Computed values

amorphous Si–O (33.3 at.% Si and 66.7 at.% O), Ag(Si), averaged over sites, Fermi level at the valence band maximum, referenced to fcc Ag and bulk elemental Si; r2SCAN (remark: the same calculation in HSE06 failed its lab check; a learned potential made the glass); defect formation energy (q = 0) 12.14 eV; defect formation energy (q = -1) 13.76 eV; defect formation energy (q = -2) 17.83 eV
amorphous Ge–O (33.3 at.% Ge and 66.7 at.% O), Hf(Ge), average over sites, Fermi level at the valence band maximum, relative to hcp Hf and Ge; r2SCAN (remark: the same calculation in HSE06 failed its lab check; a learned potential made the glass); defect formation energy (q = +1) -5.19 eV; defect formation energy (q = 0) -5.08 eV
amorphous Si–N–O (40 at.% Si, 40 at.% N and 20 at.% O), Cl(N), site-averaged, electron reservoir at the VBM and atomic reservoirs of Cl2 and N2 molecules; HSE06 (remark: this method failed its lab check in oxides; a learned potential made the glass; a lower structure may be missing; the carrier often lies away from the defect); defect formation energy (q = +1) 1.79 eV
amorphous TiO2, Sb on Ti's site, mean over sites, Fermi level at the valence band's top, against rhombohedral Sb and ω-Ti; r2SCAN (remark: the same calculation in HSE06 failed its lab check; a learned potential made the glass); defect formation energy (q = +1) 3.85 eV; defect formation energy (q = 0) 6.72 eV; defect formation energy (q = -1) 8.45 eV